DFT results

The aluminum interstitial in RuSi (ruthenium monosilicide) in Pm-3m, no. 221 was studied in optB86b-vdW on r2SCAN geometries (remark: not checked against measurements; it pushes an atom of Si off its site), where its solution energy of Al relative to bulk Al equals 5.37 eV.
One HCl molecule in amorphous TiSi2O6 (at one cell's lowest site, centred 2.46 Å from the nearest atom of the undisturbed glass, closest contact H to O 1.63 Å) was studied in r2SCAN+rVV10 (remark: not checked against measurements; a learned potential made the glass; for the intact gas, which may also react with the glass), where its incorporation energy relative to the isolated gas species (negative if bound) equals -0.29 eV and its ZPE correction to E$_{sol}$ equals 0.07 eV.
A substitutional palladium impurity at the nitrogen site in titanium aluminum nitride (TiAlN$_2$) in I4$_1$/amd, no. 141 (an ordered alloy) was studied in RPBE on r2SCAN geometries (remark: not checked against measurements), where its solution energy of Pd relative to bulk Pd and N$_2$ equals 7.24 eV.
The sulfur interstitial in TiSi$_2$ (titanium disilicide) in Cmcm, no. 63 (most stable site, S taken from H2S with release of H2) was studied in RPBE on rescaled r2SCAN geometries (remark: not checked against measurements), where its E$_{sol}$ (no ZPE) equals 4.95 eV and its heat of solution with the ZPE correction calculated in r2SCAN equals 4.89 eV.
Pt_i in amorphous Ir$_{45}$Ta$_{55}$ (relaxed from the largest voids, mean over sites) was studied in RPBE on r2SCAN geometries (remark: not checked against measurements; a learned potential made the glass), where its solution energy relative to bulk Pt equals -0.72 eV and its E$_{sol}$ at the saddle point of the easiest hop, referenced to bulk Pt equals 0.60 eV.
Within RPBE on r2SCAN geometries, a substitutional rhodium impurity at the nitrogen site in HfN (hafnium mononitride) in Fm-3m, no. 225 (remark: not checked against measurements) is found to have a solution energy of Rh relative to bulk Rh and N$_2$ of 5.28 eV.
A substitutional gallium impurity at the aluminum site in Os-Al compound OsAl in Pm-3m, no. 221 was studied in RPBE on r2SCAN geometries (remark: not checked against measurements), where its heat of solution of gallium (references: bulk Ga and bulk Al) equals 0.98 eV.
Within RPBE on r2SCAN geometries, a substitutional calcium impurity at the aluminum site in NbAl$_3$ (niobium trialuminide) in I4/mmm, no. 139 (the lowest of the inequivalent sites) (remark: not checked against measurements) is found to have a heat of solution of calcium (references: bulk Ca and bulk Al) of 2.49 eV.